Calculated properties

Crystal & Space group & Functional & Result \\
\hline
Fr2AgAsBr6 & Fm-3m & r2SCAN+rVV10 & electron density-of-states effective mass 0.67 m0; CB effective density of states at room temperature 1.4e+19 cm^-3; energy difference between the first and second conduction bands 2.26 eV; effective mass of a hole (m*$_{h}$) 0.38 m0; DOS effective mass m*$_{DOS}$ (holes) 1.1 m0; effective valence band density of states (300 K) 2.8e+19 cm^-3 \\
Ni$_{2}$Pt$_{3}$O$_{8}$ & C2/m & r2SCAN+U & electron density-of-states effective mass 3.7 m0; CB effective density of states at room temperature 1.8e+20 cm^-3; spacing of the two lowest conduction bands in the spin channel of the CBM 0.46 eV; effective mass of a hole (m*$_{h}$) 1.8 m0; DOS effective mass m*$_{DOS}$ (holes) 2.0 m0; effective valence band density of states (300 K) 7e+19 cm^-3 \\
Cr$_{2}$O$_{5}$ & P2$_{1}$2$_{1}$2$_{1}$ & r2SCAN+U & electron density-of-states effective mass 4.6 m0; CB effective density of states at room temperature 2.4e+20 cm^-3; spacing of the two lowest conduction bands in the spin channel of the CBM 0.00 eV; spin splitting between the conduction band edges 1.10 eV; effective mass of a hole (m*$_{h}$) 4.8 m0; DOS effective mass m*$_{DOS}$ (holes) 3.9 m0 \\
RuBr4 & P2/m & r2SCAN+rVV10 & electron density-of-states effective mass 10 m0; CB effective density of states at room temperature 8.2e+20 cm^-3; spacing of the two lowest conduction bands in the spin channel of the CBM 0.00 eV; effective mass of a hole (m*$_{h}$) 4.9 m0; DOS effective mass m*$_{DOS}$ (holes) 9.1 m0; effective valence band density of states (300 K) 6.9e+20 cm^-3 \\
AgZrVO$_{5}$ & C2/c & r2SCAN & electron density-of-states effective mass 1.5 m0; CB effective density of states at room temperature 4.7e+19 cm^-3; energy difference between the first and second conduction bands 0.20 eV; effective mass of a hole (m*$_{h}$) 5.9 m0; DOS effective mass m*$_{DOS}$ (holes) 8.9 m0; effective valence band density of states (300 K) 6.7e+20 cm^-3 \\
BaCe$_{2}$NiS$_{5}$ & I4/mcm & r2SCAN & electron density-of-states effective mass 7.6 m0; CB effective density of states at room temperature 5.3e+20 cm^-3; spacing of the two lowest conduction bands in the spin channel of the CBM 0.00 eV; DOS effective mass m*$_{DOS}$ (holes) 26 m0; effective valence band density of states (300 K) 3.2e+21 cm^-3; energy separation to the next valence band of the same spin 0.00 eV \\
LiPuO$_{2}$ & P2$_{1}$/c & r2SCAN & electron density-of-states effective mass 2.5 m0; CB effective density of states at room temperature 9.7e+19 cm^-3; spacing of the two lowest conduction bands in the spin channel of the CBM 0.10 eV; spin splitting between the conduction band edges 0.28 eV; effective mass of a hole (m*$_{h}$) 28 m0; DOS effective mass m*$_{DOS}$ (holes) 17 m0 \\
LiAgNpO$_{5}$ & C2/c & r2SCAN & electron density-of-states effective mass 4.6 m0; CB effective density of states at room temperature 2.5e+20 cm^-3; spacing of the two lowest conduction bands in the spin channel of the CBM 0.08 eV; effective mass of a hole (m*$_{h}$) 2.0 m0; DOS effective mass m*$_{DOS}$ (holes) 2.7 m0; effective valence band density of states (300 K) 1.1e+20 cm^-3 \\
C$_{30}$H$_{30}$CoN$_{4}$O$_{10}$ & P-1 & r2SCAN+rVV10 & electron density-of-states effective mass 3.6 m0; CB effective density of states at room temperature 1.7e+20 cm^-3; spacing of the two lowest conduction bands in the spin channel of the CBM 0.10 eV; spin splitting between the conduction band edges 0.19 eV; DOS effective mass m*$_{DOS}$ (holes) 15 m0; effective valence band density of states (300 K) 1.4e+21 cm^-3 \\
CsCrP$_{2}$Se$_{4}$S$_{3}$ & C2 & r2SCAN+rVV10 & electron density-of-states effective mass 6.2 m0; CB effective density of states at room temperature 3.9e+20 cm^-3; spacing of the two lowest conduction bands in the spin channel of the CBM 0.01 eV; effective mass of a hole (m*$_{h}$) 5.2 m0; DOS effective mass m*$_{DOS}$ (holes) 5.2 m0; effective valence band density of states (300 K) 3e+20 cm^-3 \\
C$_{2}$HN$_{3}$PbS & Pbca & r2SCAN+rVV10 & electron density-of-states effective mass 0.62 m0; CB effective density of states at room temperature 1.2e+19 cm^-3; energy difference between the first and second conduction bands 0.03 eV; effective mass of a hole (m*$_{h}$) 0.70 m0; DOS effective mass m*$_{DOS}$ (holes) 1.7 m0; effective valence band density of states (300 K) 5.4e+19 cm^-3 \\
MgCo2S4 & Fd-3m & r2SCAN & electron density-of-states effective mass 3.4 m0; CB effective density of states at room temperature 1.6e+20 cm^-3; energy difference between the first and second conduction bands 0.00 eV; effective mass of a hole (m*$_{h}$) 2.8 m0; DOS effective mass m*$_{DOS}$ (holes) 14 m0; effective valence band density of states (300 K) 1.3e+21 cm^-3 \\
Cs$_{6}$Br$_{3}$ClF$_{2}$ & C2/m & r2SCAN+rVV10 & electron density-of-states effective mass 0.39 m0; CB effective density of states at room temperature 6.2e+18 cm^-3; energy difference between the first and second conduction bands 1.14 eV; effective mass of a hole (m*$_{h}$) 8.7 m0; DOS effective mass m*$_{DOS}$ (holes) 8.6 m0; effective valence band density of states (300 K) 6.3e+20 cm^-3 \\
RbIn(SeO$_{4}$)$_{2}$ & R-3 & r2SCAN & electron density-of-states effective mass 0.57 m0; CB effective density of states at room temperature 1.1e+19 cm^-3; energy difference between the first and second conduction bands 1.58 eV; effective mass of a hole (m*$_{h}$) 4.7 m0; DOS effective mass m*$_{DOS}$ (holes) 7.0 m0; effective valence band density of states (300 K) 4.7e+20 cm^-3 \\
Cs3Ag2I2Br3 & I4/mmm & r2SCAN+rVV10 & electron density-of-states effective mass 0.68 m0; CB effective density of states at room temperature 1.4e+19 cm^-3; energy difference between the first and second conduction bands 0.53 eV; effective mass of a hole (m*$_{h}$) 0.58 m0; DOS effective mass m*$_{DOS}$ (holes) 2.2 m0; effective valence band density of states (300 K) 7.9e+19 cm^-3 \\
monoclinic brownmillerite Ca$_{2}$Co$_{2}$O$_{5}$ & P2/c & r2SCAN+U & electron density-of-states effective mass 4.5 m0; CB effective density of states at room temperature 2.4e+20 cm^-3; spacing of the two lowest conduction bands in the spin channel of the CBM 0.00 eV; spin splitting between the conduction band edges 0.19 eV; effective mass of a hole (m*$_{h}$) 0.61 m0; DOS effective mass m*$_{DOS}$ (holes) 0.71 m0 \\
C$_{12}$H$_{10}$ClNO$_{2}$Ru & P-1 & r2SCAN+rVV10 & electron density-of-states effective mass 4.8 m0; CB effective density of states at room temperature 2.7e+20 cm^-3; energy difference between the first and second conduction bands 0.06 eV; effective mass of a hole (m*$_{h}$) 26 m0; DOS effective mass m*$_{DOS}$ (holes) 15 m0; effective valence band density of states (300 K) 1.5e+21 cm^-3 \\
Sr3AlSb3 & Pnma & r2SCAN+rVV10 & electron density-of-states effective mass 0.65 m0; CB effective density of states at room temperature 1.3e+19 cm^-3; energy difference between the first and second conduction bands 0.00 eV; effective mass of a hole (m*$_{h}$) 0.40 m0; DOS effective mass m*$_{DOS}$ (holes) 0.51 m0; effective valence band density of states (300 K) 9.1e+18 cm^-3 \\
Rb$_{2}$CuICl$_{3}$ & Aea2 & r2SCAN+rVV10 & electron density-of-states effective mass 12 m0; CB effective density of states at room temperature 1.1e+21 cm^-3; spacing of the two lowest conduction bands in the spin channel of the CBM 0.00 eV; effective mass of a hole (m*$_{h}$) 2.1 m0; DOS effective mass m*$_{DOS}$ (holes) 2.1 m0; effective valence band density of states (300 K) 7.8e+19 cm^-3 \\
Ba$_{2}$SiPo$_{2}$S$_{2}$ & P2$_{1}$/m & r2SCAN+rVV10 & electron density-of-states effective mass 0.55 m0; CB effective density of states at room temperature 1e+19 cm^-3; energy difference between the first and second conduction bands 0.48 eV; effective mass of a hole (m*$_{h}$) 0.54 m0; DOS effective mass m*$_{DOS}$ (holes) 0.67 m0; effective valence band density of states (300 K) 1.4e+19 cm^-3 \\
Li4MoBr6F & F-43m & r2SCAN+U+rVV10 & electron density-of-states effective mass 0.80 m0; CB effective density of states at room temperature 1.8e+19 cm^-3; spacing of the two lowest conduction bands in the spin channel of the CBM 0.30 eV; effective mass of a hole (m*$_{h}$) 2.5 m0; DOS effective mass m*$_{DOS}$ (holes) 3.3 m0; effective valence band density of states (300 K) 1.5e+20 cm^-3 \\
LiSr$_{3}$MoO$_{6}$ & C2/c & r2SCAN+U & electron density-of-states effective mass 1.3 m0; CB effective density of states at room temperature 3.8e+19 cm^-3; spacing of the two lowest conduction bands in the spin channel of the CBM 0.25 eV; spin splitting between the conduction band edges 0.50 eV; effective mass of a hole (m*$_{h}$) 8.9 m0; DOS effective mass m*$_{DOS}$ (holes) 7.9 m0 \\
KZnInF6 & P-31c & r2SCAN & electron density-of-states effective mass 0.64 m0; CB effective density of states at room temperature 1.3e+19 cm^-3; energy difference between the first and second conduction bands 0.55 eV; effective mass of a hole (m*$_{h}$) 31 m0; DOS effective mass m*$_{DOS}$ (holes) 27 m0; effective valence band density of states (300 K) 3.5e+21 cm^-3 \\
BaSm$_{2}$Sc$_{2}$O$_{7}$ & P4$_{2}$/mnm & r2SCAN & electron density-of-states effective mass 1.3 m0; CB effective density of states at room temperature 3.7e+19 cm^-3; energy difference between the first and second conduction bands 0.00 eV; effective mass of a hole (m*$_{h}$) 3.9 m0; DOS effective mass m*$_{DOS}$ (holes) 7.7 m0; effective valence band density of states (300 K) 5.3e+20 cm^-3 \\
CsIn$_{2}$Sn$_{2}$Br$_{7}$ & Imm2 & r2SCAN+rVV10 & electron density-of-states effective mass 1.1 m0; CB effective density of states at room temperature 3.1e+19 cm^-3; energy difference between the first and second conduction bands 0.08 eV; effective mass of a hole (m*$_{h}$) 0.50 m0; DOS effective mass m*$_{DOS}$ (holes) 1.5 m0; effective valence band density of states (300 K) 4.5e+19 cm^-3 \\
SrBe3O4 & P-62c & r2SCAN & electron density-of-states effective mass 0.51 m0; CB effective density of states at room temperature 9.1e+18 cm^-3; energy difference between the first and second conduction bands 0.57 eV; effective mass of a hole (m*$_{h}$) 2.0 m0; DOS effective mass m*$_{DOS}$ (holes) 3.3 m0; effective valence band density of states (300 K) 1.5e+20 cm^-3 \\
MgAs$_{2}$O$_{4}$ & P4$_{2}$/mbc & r2SCAN & electron density-of-states effective mass 1.1 m0; CB effective density of states at room temperature 2.9e+19 cm^-3; energy difference between the first and second conduction bands 0.22 eV; effective mass of a hole (m*$_{h}$) 2.1 m0; DOS effective mass m*$_{DOS}$ (holes) 5.7 m0; effective valence band density of states (300 K) 3.4e+20 cm^-3 \\
CaSeF6 & R-3 & r2SCAN & electron density-of-states effective mass 4.9 m0; CB effective density of states at room temperature 2.7e+20 cm^-3; energy difference between the first and second conduction bands 0.11 eV; effective mass of a hole (m*$_{h}$) 3.7 m0; DOS effective mass m*$_{DOS}$ (holes) 4.1 m0; effective valence band density of states (300 K) 2.1e+20 cm^-3 \\
C$_{12}$H$_{12}$CoN$_{2}$O$_{6}$V$_{2}$ & P-1 & r2SCAN+rVV10 & electron density-of-states effective mass 9.7 m0; CB effective density of states at room temperature 7.5e+20 cm^-3; spacing of the two lowest conduction bands in the spin channel of the CBM 0.04 eV; effective mass of a hole (m*$_{h}$) 25 m0; DOS effective mass m*$_{DOS}$ (holes) 12 m0; effective valence band density of states (300 K) 1.1e+21 cm^-3 \\
Fe$_{2}$HfSnO$_{6}$ & P1 & r2SCAN+U & electron density-of-states effective mass 0.25 m0; CB effective density of states at room temperature 3.2e+18 cm^-3; spacing of the two lowest conduction bands in the spin channel of the CBM 1.23 eV; spin splitting between the conduction band edges 0.08 eV; effective mass of a hole (m*$_{h}$) 19 m0; DOS effective mass m*$_{DOS}$ (holes) 14 m0 \\
BaSrS$_{2}$ & P4/mmm & r2SCAN+rVV10 & electron density-of-states effective mass 0.80 m0; CB effective density of states at room temperature 1.8e+19 cm^-3; energy difference between the first and second conduction bands 0.00 eV; effective mass of a hole (m*$_{h}$) 0.84 m0; DOS effective mass m*$_{DOS}$ (holes) 2.6 m0; effective valence band density of states (300 K) 1e+20 cm^-3 \\
PbRhIO$_{6}$ & P312 & r2SCAN & electron density-of-states effective mass 1.1 m0; CB effective density of states at room temperature 2.7e+19 cm^-3; energy difference between the first and second conduction bands 1.22 eV; effective mass of a hole (m*$_{h}$) 2.9 m0; DOS effective mass m*$_{DOS}$ (holes) 5.3 m0; effective valence band density of states (300 K) 3.1e+20 cm^-3 \\